DFT results

Formula  Symmetry  System  Method  Remark  Formation energy [eV]
FeIr<sub>2</sub>Mg  #225  neutral Ir-on-Mg antisite, vs. pure elements, 32 atoms/cell  hybrid DFT (HSE06)  doubtful: it includes the strain energy of another functional's geometry  1.5
Al<sub>2</sub>InN<sub>6</sub>Sc<sub>3</sub>  #8  neutral In-on-Al antisite (5-fold site), vs. pure elements, 36 atoms/cell  DFT-LDA  doubtful: it includes the strain energy of another functional's geometry  2.8
Sr4AuN2I  R-3m  neutral Au-on-I antisite, 32-atom cell, from the pure elements  BEEF-vdW  doubtful: it includes the strain energy of another functional's geometry  1.9
LaNi4Au  P-6m2  neutral La vacancy, 36-atom cell, from the pure elements  BEEF-vdW  doubtful: it includes the strain energy of another functional's geometry  3.3
Al<sub>6</sub>CaCu<sub>6</sub>  #12  neutral Al-on-Cu antisite (site 1 of 2), vs. pure elements, 26 atoms/cell  r²SCAN+D3(BJ)-ATM  -  0.0
Ge<sub>5</sub>Ni<sub>4</sub>Pt<sub>4</sub>Si<sub>3</sub>  #8  neutral Ge vacancy defect (site 3 of 4), vs. pure elements, 32 atoms/cell  DFT (PBEsol)  -  1.4
Ga<sub>2</sub>LaNi<sub>4</sub>Y  #187  neutral La-on-Ni antisite (next to 3 Ga, 1 La, 3 Ni and 3 Y), vs. pure elements, 32 atoms/cell  DFT-LDA  doubtful: it includes the strain energy of another functional's geometry  1.6
MoNb<sub>2</sub>W  #216  neutral Nb vacancy defect (next to 4 Nb and 4 W), vs. pure elements, 32 atoms/cell  DFT (PBEsol)  -  3.6
Sr5Cu2O8  I4/mmm  neutral O vacancy, 45-atom cell, from the pure elements  DFT (PBEsol)  doubtful  2.4
AlIn<sub>2</sub>Te<sub>4</sub>  #121  neutral Te vacancy defect, vs. pure elements, 28 atoms/cell  optB88-vdW  -  0.8
Pb<sub>4</sub>S<sub>3</sub>Se  #10  neutral Se-on-S antisite (site 2 of 3), vs. pure elements, 32 atoms/cell  rVV10  -  0.2
InMg<sub>2</sub>N  #166  neutral In vacancy defect, vs. pure elements, 28 atoms/cell  optB88-vdW  doubtful: it includes the strain energy of another functional's geometry  0.5
AlRh<sub>6</sub>V  #123  neutral Al-on-vanadium antisite, vs. pure elements, 32 atoms/cell  PET-MAD-S 1.6 (machine-learned potential)  -  -0.2
Ba<sub>4</sub>Hf<sub>3</sub>O<sub>12</sub>Ti  #38  neutral O vacancy defect (site 1 of 5), vs. pure elements, 40 atoms/cell  MACE-MPA-0 (machine-learned potential)  -  6.0
AsIn<sub>4</sub>P<sub>3</sub>  #115  neutral P vacancy defect (site 1 of 2), vs. pure elements, 32 atoms/cell  hybrid DFT (HSE06)  doubtful: it includes the strain energy of another functional's geometry  2.9
MnO<sub>4</sub>Ti  #14  neutral Ti vacancy defect, vs. pure elements, 36 atoms/cell  DFT (r2SCAN)  -  14.9
BCoNSc  #129  neutral O interstitial defect, vs. pure elements, 32 atoms/cell  DFT (r2SCAN)  doubtful: it includes the strain energy of another functional's geometry  1.4
Cu<sub>4</sub>Hf<sub>3</sub>Sn<sub>4</sub>  #121  neutral Hf vacancy defect (site 2 of 2), vs. pure elements, 33 atoms/cell  DFT (PBEsol)  -  2.9
Ba2AuAg3Sn4  P-4m2  neutral Ba vacancy, 30-atom cell, from the pure elements  PET-OMAD-S (machine-learned potential)  -  3.4
Ru3Pt2  I4/mmm  neutral Ru-on-Pt antisite, 25-atom cell, Pt-rich  SevenNet-0 (machine-learned potential)  -  -0.7
GaLi<sub>2</sub>Se<sub>4</sub>Tl  #82  neutral Ga vacancy defect, vs. pure elements, 64 atoms/cell  DFT-LDA  doubtful: it includes the strain energy of another functional's geometry  4.1
C15 Ir<sub>2</sub>Pu  -  neutral Ir-on-Pu antisite, supercell of 24 atoms, under plutonium-rich conditions  DFT (r2SCAN)  doubtful: it includes the strain energy of another functional's geometry  3.9
HgMgSe<sub>2</sub>  #1  neutral Se vacancy defect (site 2 of 4), vs. pure elements, 32 atoms/cell  DFT (r2SCAN)  -  1.7
Ga<sub>4</sub>Mg<sub>3</sub>Zn  #2  neutral Ga-on-Mg antisite (12-fold site), vs. pure elements, 32 atoms/cell  DFT (PBEsol)  -  0.0